Computed values

r2SCAN+rVV10 gives the band of the bend of SiH bonded to three Si (2 modes per cell) at the reacting site after the step SiH4(g) → SiH3* + H* (at two bonded surface atoms (bare Si and bare Si)) on otherwise H-terminated Si(110) (lateral cell size 1.3 nm²) (remark: the product may have lower forms) a harmonic wavenumber (intensity-weighted mean) of 631 cm-1 and a harmonic wavenumber with D in place of H of 484 cm-1.
rev-vdW-DF2 predicts that the band of the O-H stretch of hydrogen-bonded OH bonded to Si (the lower in wavenumber of 2 such; 7 modes per cell) on α-quartz SiO2(0001) with 9.7 geminal silanols per nm² (lateral cell size 1.4 nm²) (remark: such values missed their lab check in r2SCAN+rVV10) has a harmonic wavenumber (intensity-weighted mean) of 3240 cm-1.
DFT (r2SCAN) predicts that Mg on Si's site next to Mg on Si's site in beta-Si3N4 (P63/m) (charge -2, C1 symmetry, local vibrational mode: the 2nd highest of 2 found about its light atoms, mostly of atoms other than the defect's Mg) (remark: the defect has a further local mode, which wasn't calculated; further local modes may be missing) has a harmonic wavenumber of 1194 cm-1 and a harmonic wavenumber (¹⁵N in place of ¹⁴N at an N 1.92 Å from the defect's Mg) of 1169 cm-1.
r2SCAN+rVV10 predicts that the band of the skeletal bend at CH bonded to two C (mixed with the skeletal bend at C bonded to two C and N; the 3rd highest in wavenumber of 3 such; one mode per cell) at the reacting site after the step OH* + aniline → NHPh* + H2O on hydroxylated (-111)-oriented monoclinic HfO2 surface with 2.3 × 10¹⁴ terminal and 2.3 × 10¹⁴ bridging OH per cm² (lateral cell size 1.3 nm²) (remark: such values missed their lab check in r2SCAN+rVV10; the product may have lower forms) has a harmonic wavenumber of 425 cm-1 and a harmonic wavenumber with D in place of H of 381 cm-1.
RPBE at r2SCAN's lattice gives the Si_Al–C_O complex in corundum (aluminum oxide) (charge -3, C1 symmetry, local vibrational mode: the 2nd highest of 2) (remark: its lab check passed, but had no case like this) a harmonic wavenumber of 959 cm-1.